Within r²SCAN, Ti diffusion by exchange with a vacancy in W (space group Im-3m) (on W's site, paired with a vacancy of W) is found to have a Bader charge on Ti at the saddle point of 1.29 e, a transition-state titanium magnetic moment of 0.0 Bohr magnetons, a relaxation volume at the saddle point of -4.3 Å3 and a shortest Ti-W interatomic distance at the saddle point of 2.72 Å.

A surface Ti atom (bonded to 3 O, and to N of the adsorbate; 0.6 Å above the adsorbate-free surface's top heavy atom) beside intact adsorbed NH2 on TiN(111), with a full layer of O in the places of the next N, and H on one O in three (coverage 1.08 per nm²) was studied in r²SCAN on r²SCAN+rVV10 geometries (remark: an idealized termination; at best metastable, as a reacted form is lower; a bond of the surface opens), where its Bader charge on Ti in the ground state equals 2.16 e and its Q_Bader of Ti (final state, incl. core-hole charge) equals 1.78 e.

Within r²SCAN on r²SCAN+rVV10 geometries, a surface Ti atom (bonded to 8 Si, and to N of the adsorbate; 0.1 Å above the adsorbate-free surface's top heavy atom) beside intact adsorbed NMe3 on clean C54 TiSi2(001) surface (coverage 0.64 per nm²) (remark: the thin slab distorts; the surface is metastable, as it has a lower form) is found to have a Bader charge on Ti in the ground state of 1.33 e and a Q_Bader of Ti (final state, incl. core-hole charge) of 0.93 e.

Within r²SCAN+rVV10, one Ti atom on a free-standing 1H-WS2 sheet with a WS3 vacancy complex cut from the top side, three S neighbours of the missing W being absent (where it lands from below) is found to have an atoms-in-molecules (AIM) charge on Ti of 1.45 e, a Ti magnetic moment (Hirshfeld) of 0.29 Bohr magnetons, a spin moment of the whole cell (N↑ − N↓) of 2 Bohr magnetons, a shortest Ti–S interatomic distance of 2.32 Å and a shortest Ti–W interatomic distance of 3.06 Å.

Within r²SCAN on r²SCAN+rVV10 geometries, a surface Ti atom (bonded to 5 O, and to N of the adsorbate; 0.4 Å below the adsorbate-free surface's top heavy atom) beside the adsorbed product of the step SiMe3(NMe2) → SiMe3* + NMe2* on bare anatase TiO2(101) (coverage 0.86 per nm²) (remark: the product may have lower forms) is found to have a Bader charge on Ti in the ground state of 2.25 e and a Q_Bader of Ti (final state, incl. core-hole charge) of 2.02 e.

A Ti atom (bonded to 6 N at 2.07 to 2.16 Å; 4.3 Å into the electrode from the electrode's outer plane) in a stack of amorphous ZrO2 between TiN(001) electrodes with 5.2 more O per nm² was studied in r²SCAN (remark: one small model of the interface), where its Bader charge on Ti in the ground state equals 1.82 e.

Ti adatom on freestanding h-BN monolayer with a B vacancy, biaxially stretched by 4% (where it lands) was studied in r²SCAN+rVV10, where its atoms-in-molecules (AIM) charge on Ti equals 1.62 e, its Ti magnetic moment (Hirshfeld) equals 0.94 Bohr magnetons, its spin moment of the whole cell (N↑ − N↓) equals 1 Bohr magnetons and its shortest Ti–N interatomic distance equals 1.87 Å.

Within r²SCAN, a Ti atom (bonded to 5 O at 1.87 to 2.16 Å and 1 N at 2.04 Å; 3.2 Å from the defect's centre; 2.0 Å into the amorphous HfO2 from the electrode's outer plane) at Al on N's site (0.7 Å outside the electrode's outer plane) in a stack of amorphous HfO2 between TiN(001) electrodes with 5.2 more O per nm² (remark: one small model of the interface; the stack has a lower, rebuilt form; includes a wider rearrangement of the stack; atoms move off their sites) is found to have a Bader charge on Ti in the ground state of 2.20 e and an on-site electron population difference, core-hole state minus ground state, in bands within ~1 eV of EF of 1.17.

A Ti atom (bonded to 4 N at 2.02 to 2.15 Å and 2 O at 2.03 to 2.22 Å; 2.2 Å from the defect's centre; in the electrode's outer plane) at an N vacancy (in the electrode's outer plane) in a stack of TiN(001)/amorphous Al2O3/TiN(001) with an excess of 5.2 O atoms nm⁻² was studied in r²SCAN (remark: one small model of the interface; the stack has a lower, rebuilt form; includes a wider rearrangement of the stack; atoms move off their sites), where its Bader charge on Ti in the ground state equals 2.03 e.

Ti diffusion by exchange with a vacancy in HfN (space group Fm-3m) (on Hf's site, paired with a vacancy of Hf) was studied in r²SCAN, where its Bader charge of Ti in the lowest-energy configuration equals 1.66 e, its magnetic moment of the titanium atom in the minimum-energy configuration equals 0.0 Bohr magnetons, its relaxation volume Ω_rel of the lowest-energy state equals -6.2 Å3 and its d_min(Ti-N) in the lowest-energy configuration equals 2.19 Å.

A Ti atom (bonded to 4 I, and to 3 O of the surface) of intact adsorbed TiI4 on hydroxylated α-Al2O3(0001) (15.3 bridging OH/nm²) (coverage 0.73 per nm²) was studied in r²SCAN on r²SCAN+rVV10 geometries (remark: less sure, as electrons probably drifted into a level that the hole pulls down), where its Q_Bader of Ti (final state, incl. core-hole charge) equals 1.59 e and its increase in the adsorbate's Bader electron population with the core hole (an overestimate of the charge transfer) equals 0.35.

Within r²SCAN (VASP), Ti on Si's site at the intrinsic stacking fault on (111) in SiC (space group F-43m) (charge 0) is found to have a Bader charge of Ti at the site nearest the fault plane of 1.8 e, a closest titanium–carbon contact at the position nearest the plane of the fault of 2.005 Å, a distance of the Ti atom from its nominal position when occupying the site nearest the fault plane of 0.05 Å, a Q_Bader(Ti), far from the fault of 1.8 e, a shortest Ti–C bond length far from the fault of 2.001 Å and a distance of the Ti atom from its ideal site in the bulk-like region far from the fault of 0.00 Å.

Within r²SCAN, Ti on Ga's site at the I1 stacking fault on (0001) in GaN (space group P63mc) (charge +1) is found to have a Bader charge of Ti at the site nearest the fault plane of 2.05 e, a dNN(Ti), site closest to fault plane of 1.926 Å, a Q_Bader(Ti), far from the fault of 2.06 e and a nearest-neighbor distance of Ti far from the fault of 1.929 Å.

Within r²SCAN, a Ti atom (bonded to 5 N at 1.91 to 2.21 Å; 2.0 Å from the defect's centre; in the electrode's outer plane against the amorphous HfO2) at an O vacancy (2.1 Å into the amorphous HfO2 from the electrode's outer plane) in a stack of a-HfO2/a-SiO2 MIM structure (TiN(001) electrodes, added O dose of 1.7 × 10¹⁴ atoms/cm²) (remark: one small model of the interface; includes a wider rearrangement of the stack; atoms move off their sites) is found to have a Bader charge on Ti in the ground state of 1.82 e.

Ti on a lattice site (TiRu) in Ru (space group P63/mmc) (96-site supercell) was studied in r²SCAN, where its partial charge on titanium from Bader analysis equals 1.43 e, its d_min(Ti-Ru) equals 2.66 Å, its off-center displacement of Ti equals 0.00 Å, its Ti coordination number (CN) equals 12, its V_rel equals 1.8 Å3 and its lowest principal component of the defect's elastic dipole equals 3.2 eV.

Ti on Pt's site at the top of the slip by 1/6[11-2] on (111) in Pt (space group Fm-3m) was studied in r²SCAN, where its Bader charge of Ti at the site nearest the fault plane equals 1.71 e, its dNN(Ti), site closest to fault plane equals 2.717 Å, its Q_Bader(Ti), far from the fault equals 1.71 e, its nearest-neighbor distance of Ti far from the fault equals 2.732 Å and its relaxation volume far from the fault equals -0.8 Å3.